Calculated properties

Calculations on fluorine in an interstitial position complexed with a vacancy on the copper sublattice in AlCu in C2/m (Cu vacancy at Wyckoff 2a, monoclinic cell with β = 125°) with PBEsol + defect scattering theory (remark: not checked against measurements) yield a Δρ_0,avg/c in the dilute limit of 9.17 μΩ cm per at.%.